First-principles data

crystal	system	method	remark	energy of the final state relative to the neutral passivated site alone and an electron at the conduction edge of 4H-SiC [eV]
a C dangling bond (backed by three C, a C on a Si site of the top layer) near the interface of SiO2 on the polar faces of 4H-SiC (model 4)	0.9 Å into the 4H-SiC from interface 1, the Si face, (0001), of 4H-SiC against SiO2, total charge -1, reaction: C-H → bare C + H in a nearby bond	HISS	one path at one site in one model; the bonds that change differ from those named; the products have a lower arrangement; the same calculation in HSE06 missed its lab check	3.69